{"compound": "B2 Ta1", "space_group": "P6/mmm, no. 191", "system": "diffusion of interstitial sodium", "method": "r2SCAN meta-GGA", "magnetic moment of Na in the lowest-energy state [Bohr magnetons]": 0, "defect relaxation volume in the ground state [Å³]": 23.7, "nearest sodium-boron separation in the lowest-energy state [Å]": 2.06, "nearest sodium-tantalum separation in the lowest-energy state [Å]": 2.60}